DFT results

Ba6Ge2NF in P21/c / r2SCAN+rVV10 / effective mass of holes at 18° to the a-axis: 0.63 mₑ / hole mass 18° off the ab-plane normal: 0.92 mₑ / effective hole mass parallel to b: 1.0 mₑ
Sc7Bi in Fm-3m / r2SCAN meta-GGA / mean Bader atomic volume of scandium: 20.5 Å³ / mean Bader atomic volume of bismuth: 42.4 Å³